Calculated properties

We ran r²SCAN+U on Au3Cr7O12 (space group P-31m) and found that its highest magnetic moment on any atom is 2.44 μB, its μ_0M_s is 0.00 T and its ferromagnetic stabilization energy relative to the lowest competing magnetic order is -36 meV per magnetic atom.

We ran DFT (r2SCAN) on Fe<sub>2</sub>CoNi (space group F-43m) and found that its highest magnetic moment on any atom is 2.95 μB, its μ_0M_s is 2.14 T, its absolute spin polarisation at the Fermi level is 81 % and its ferromagnetic stabilization energy relative to the lowest competing magnetic order is 159 meV per magnetic atom.